[r²SCAN] H at the hcp Ru (21-31) twin grain boundary, solute replacing Ru at 0.6 Å from the GB plane, coverage of 1 atom per 0.93 nm² (remark: this method missed its lab check; the solute relaxes over 1 Å off that site): segregation energy from an interstitial site in bulk Ru (negative if bound) = 0.89 eV